Simulation summary

With r²SCAN-D4//rev-vdW-DF2, we obtain for bulk solid ZnCl2 (framework structure, space group Pna21, 4 formula units per primitive cell) (remark: the same calculation in rev-vdW-DF2 missed its lab check on differences between like compounds; melting and decomposition are ignored) a vapour pressure at 25 °C expressed as log₁₀(p/Pa) of -11.7, a vapour pressure at 250 °C expressed as log₁₀(p/Pa) of -0.9, a vapour pressure at 300 °C expressed as log₁₀(p/Pa) of 0.3, a vapour pressure at 350 °C expressed as log₁₀(p/Pa) of 1.4 and a solid–vapour equilibrium temperature at 1 Torr of 665 K. Calculations on solid Fe(C5Me5)2 (molecular crystal, space group Cmce, 2 formula units per primitive cell) with rev-vdW-DF2 (remark: this method missed its lab check on differences between like compounds; melting and decomposition are ignored; this method overstates metal-organics' vapor pressures, on average over tenfold; this functional's sublimation energies depend on the pseudopotentials) yield a vapour pressure at 25 °C expressed as log₁₀(p/Pa) of -4.1, a vapour pressure at 125 °C expressed as log₁₀(p/Pa) of 0.8, a vapour pressure at 175 °C expressed as log₁₀(p/Pa) of 2.4, a vapour pressure at 225 °C expressed as log₁₀(p/Pa) of 3.6 and a solid–vapour equilibrium temperature at 1 Torr of 440 K. With r²SCAN+rVV10//rev-vdW-DF2, we obtain for solid Cu(C7H11N2)2 (C7H11N2 has SMILES CC([NH-])=CC1=NCCC1) (molecular crystal, space group P-1, 2 formula units per primitive cell) (remark: the same calculation in rev-vdW-DF2 missed its lab check on differences between like compounds; melting and decomposition are ignored) a vapour pressure at 25 °C expressed as log₁₀(p/Pa) of -7.3, a vapour pressure at 125 °C expressed as log₁₀(p/Pa) of -0.9, a vapour pressure at 175 °C expressed as log₁₀(p/Pa) of 1.2, a vapour pressure at 225 °C expressed as log₁₀(p/Pa) of 2.9 and a solid–vapour equilibrium temperature at 1 Torr of 474 K. With PBE0-D4//rev-vdW-DF2, we obtain for solid Y(iPr-guan)3 (molecular crystal, space group P-1, 2 formula units per primitive cell) (remark: the same calculation in rev-vdW-DF2 missed its lab check on differences between like compounds; melting and decomposition are ignored; this method overstates metal-organics' vapor pressures, on average over tenfold) a vapour pressure at 25 °C expressed as log₁₀(p/Pa) of -1.7, a vapour pressure at 150 °C expressed as log₁₀(p/Pa) of 4.3, a vapour pressure at 200 °C expressed as log₁₀(p/Pa) of 5.7, a vapour pressure at 250 °C expressed as log₁₀(p/Pa) of 6.9 and a solid–vapour equilibrium temperature at 1 Torr of 368 K. Calculations on bulk solid Cr(C6H6)(CO)3 (molecular crystal, space group P21/m, 2 formula units per primitive cell) with r²SCAN+rVV10//rev-vdW-DF2 (remark: the same calculation in rev-vdW-DF2 missed its lab check on differences between like compounds; melting and decomposition are ignored) yield a vapour pressure at 25 °C expressed as log₁₀(p/Pa) of -3.0, a vapour pressure at 50 °C expressed as log₁₀(p/Pa) of -1.6, a vapour pressure at 100 °C expressed as log₁₀(p/Pa) of 0.6, a vapour pressure at 150 °C expressed as log₁₀(p/Pa) of 2.3 and a solid–vapour equilibrium temperature at 1 Torr of 418 K. With r²SCAN-D4//rev-vdW-DF2, we obtain for solid In3(C2H6Sb)3(Me)6 (C2H6Sb has SMILES [CH3][Sb-][CH3]) (molecular crystal, space group P21/c, 4 formula units per primitive cell) (remark: the same calculation in rev-vdW-DF2 missed its lab check on differences between like compounds; melting and decomposition are ignored; this method overstates metal-organics' vapor pressures, on average over tenfold; a very soft mode may overstate the entropy and pressure) a vapour pressure at 25 °C expressed as log₁₀(p/Pa) of -1.6, a vapour pressure at 50 °C expressed as log₁₀(p/Pa) of 0.3, a vapour pressure at 100 °C expressed as log₁₀(p/Pa) of 3.4, a vapour pressure at 150 °C expressed as log₁₀(p/Pa) of 5.7 and a solid–vapour equilibrium temperature at 1 Torr of 351 K. Calculations on solid Ni(C4H10O2PS2)2 (C4H10O2PS2 has SMILES CCOP(=S)([S-])OCC) (molecular crystal, space group P21/c, 2 formula units per primitive cell) with r²SCAN+rVV10//rev-vdW-DF2 (remark: the same calculation in rev-vdW-DF2 missed its lab check on differences between like compounds; melting and decomposition are ignored; a very soft mode may overstate the entropy and pressure) yield a vapour pressure at 25 °C expressed as log₁₀(p/Pa) of -7.4, a vapour pressure at 125 °C expressed as log₁₀(p/Pa) of -0.5, a vapour pressure at 175 °C expressed as log₁₀(p/Pa) of 1.8, a vapour pressure at 225 °C expressed as log₁₀(p/Pa) of 3.6 and a solid–vapour equilibrium temperature at 1 Torr of 456 K. Calculations on bulk crystalline lead acetylacetonate [Pb(acac)2] (molecular crystal, space group P21/c, 4 formula units per primitive cell) with r²SCAN+rVV10//rev-vdW-DF2 (remark: the same calculation in rev-vdW-DF2 missed its lab check on differences between like compounds; melting and decomposition are ignored) yield a vapour pressure at 25 °C expressed as log₁₀(p/Pa) of -5.5, a vapour pressure at 100 °C expressed as log₁₀(p/Pa) of -0.9, a vapour pressure at 150 °C expressed as log₁₀(p/Pa) of 1.2, a vapour pressure at 200 °C expressed as log₁₀(p/Pa) of 2.9 and a solid–vapour equilibrium temperature at 1 Torr of 450 K. Calculations on bulk solid Mo(C5H5)(CO)3H (molecular crystal, space group P21/c, 4 formula units per primitive cell) with r²SCAN-D4//rev-vdW-DF2 (remark: the same calculation in rev-vdW-DF2 missed its lab check on differences between like compounds; melting and decomposition are ignored; this method overstates metal-organics' vapor pressures, on average over tenfold) yield a vapour pressure at 0 °C expressed as log₁₀(p/Pa) of 0.9, a vapour pressure at 25 °C expressed as log₁₀(p/Pa) of 2.1, a vapour pressure at 50 °C expressed as log₁₀(p/Pa) of 3.1, a vapour pressure at 100 °C expressed as log₁₀(p/Pa) of 4.8 and a solid–vapour equilibrium temperature at 1 Torr of 298 K. With PBE0-D4//rev-vdW-DF2, we obtain for bulk solid W(C5H5)(CO)3H (molecular crystal, space group P21/c, 4 formula units per primitive cell) (remark: the same calculation in rev-vdW-DF2 missed its lab check on differences between like compounds; melting and decomposition are ignored; this method overstates metal-organics' vapor pressures, on average over tenfold) a vapour pressure at 25 °C expressed as log₁₀(p/Pa) of 1.0, a vapour pressure at 75 °C expressed as log₁₀(p/Pa) of 3.1, a vapour pressure at 125 °C expressed as log₁₀(p/Pa) of 4.6 and a solid–vapour equilibrium temperature at 1 Torr of 323 K. Calculations on solid Al(C4H11N)(Me)Cl2 (C4H11N has SMILES CC(C)(C)N) (molecular crystal, space group P212121, 4 formula units per primitive cell) with rev-vdW-DF2 (remark: this method missed its lab check on differences between like compounds; melting and decomposition are ignored; this method overstates metal-organics' vapor pressures, on average over tenfold; this functional's sublimation energies depend on the pseudopotentials) yield a vapour pressure at 25 °C expressed as log₁₀(p/Pa) of -3.4, a vapour pressure at 100 °C expressed as log₁₀(p/Pa) of 0.5, a vapour pressure at 150 °C expressed as log₁₀(p/Pa) of 2.3, a vapour pressure at 200 °C expressed as log₁₀(p/Pa) of 3.7 and a solid–vapour equilibrium temperature at 1 Torr of 417 K. Calculations on solid C3H12BN (SMILES [BH3-][N+](C)(C)C) (molecular crystal, space group R3m, 1 formula unit per primitive cell) with r²SCAN+rVV10//rev-vdW-DF2 (remark: the same calculation in rev-vdW-DF2 missed its lab check on differences between like compounds; melting and decomposition are ignored) yield a vapour pressure at 0 °C expressed as log₁₀(p/Pa) of 0.4, a vapour pressure at 25 °C expressed as log₁₀(p/Pa) of 1.5, a vapour pressure at 50 °C expressed as log₁₀(p/Pa) of 2.4, a vapour pressure at 100 °C expressed as log₁₀(p/Pa) of 3.9 and a solid–vapour equilibrium temperature at 1 Torr of 315 K. With PBE0-D4//rev-vdW-DF2, we obtain for bulk crystalline chromium acetylacetonate [Cr(acac)3] (molecular crystal, space group P21/c, 4 formula units per primitive cell) (remark: the same calculation in rev-vdW-DF2 missed its lab check on differences between like compounds; melting and decomposition are ignored; this method overstates metal-organics' vapor pressures, on average over tenfold) a vapour pressure at 25 °C expressed as log₁₀(p/Pa) of -2.4, a vapour pressure at 75 °C expressed as log₁₀(p/Pa) of 0.7, a vapour pressure at 125 °C expressed as log₁₀(p/Pa) of 3.1, a vapour pressure at 175 °C expressed as log₁₀(p/Pa) of 4.9 and a solid–vapour equilibrium temperature at 1 Torr of 376 K. With PBE0-D4//rev-vdW-DF2, we obtain for solid Fe(C4H6)(CO)3 (C4H6 has SMILES C=CC=C) (molecular crystal, space group P212121) (remark: the same calculation in rev-vdW-DF2 missed its lab check on differences between like compounds; melting and decomposition are ignored; this method overstates metal-organics' vapor pressures, on average over tenfold) a vapour pressure at -50 °C expressed as log₁₀(p/Pa) of 1.2, a vapour pressure at 0 °C expressed as log₁₀(p/Pa) of 3.7, a vapour pressure at 25 °C expressed as log₁₀(p/Pa) of 4.7, a vapour pressure at 50 °C expressed as log₁₀(p/Pa) of 5.5 and a solid–vapour equilibrium temperature at 1 Torr of 239 K. With rev-vdW-DF2, we obtain for bulk solid Ti(C5H5)Cl3 (molecular crystal, space group P21/m, 2 formula units per primitive cell) (remark: this method missed its lab check on differences between like compounds; melting and decomposition are ignored; this method overstates metal-organics' vapor pressures, on average over tenfold; a very soft mode may overstate the entropy and pressure; this functional's sublimation energies depend on the pseudopotentials) a vapour pressure at 25 °C expressed as log₁₀(p/Pa) of -0.5, a vapour pressure at 50 °C expressed as log₁₀(p/Pa) of 0.7, a vapour pressure at 100 °C expressed as log₁₀(p/Pa) of 2.5, a vapour pressure at 150 °C expressed as log₁₀(p/Pa) of 3.8 and a solid–vapour equilibrium temperature at 1 Torr of 363 K. Calculations on solid Rh4F20 (molecular crystal, space group P21/c, 2 formula units per primitive cell) with r²SCAN+rVV10//rev-vdW-DF2 (remark: the same calculation in rev-vdW-DF2 missed its lab check on differences between like compounds; melting and decomposition are ignored; the crystal's vibrations may need more k-points; a free molecule has an imaginary mode; a free molecule's electronic state is unsure) yield a vapour pressure at 25 °C expressed as log₁₀(p/Pa) of -8.4, a vapour pressure at 50 °C expressed as log₁₀(p/Pa) of -6.4, a vapour pressure at 100 °C expressed as log₁₀(p/Pa) of -3.1, a vapour pressure at 150 °C expressed as log₁₀(p/Pa) of -0.6 and a solid–vapour equilibrium temperature at 1 Torr of 498 K.